Simulation summary

- SrZnOTe in Cmc21: HSE calculated bandgap 2.7 eV
- LiHfPtAl in F-43m, zinc-on-aluminum substitution (Zn_{Al}), 1-in-8 replacement: GGA-PBEsol unit-cell edge length a 6.263 Å, average bond length at the dopant site (8 nearest neighbors) 2.714 Å, relative change in volume per atom -0.031 %
- K3ZrTa2O9 in P-3m1: HISS density of states within about 0.4 eV of the Fermi energy 0.340 states/eV per atom
- RhCo2Ni2Al5 in P4/mmm: GGA-PBEsol magnetization M 0.0 Bohr magnetons per atom